Calculated properties

A $\mathrm{Cl_{S}}$ center in 2H-MoS$_{2}$ in P6$_{3}$/mmc, #194 was studied in r2SCAN+rVV10 (remark: this charge state isn't settled), where its Bader charge of the Cl atom in charge state -1 equals -0.58 e.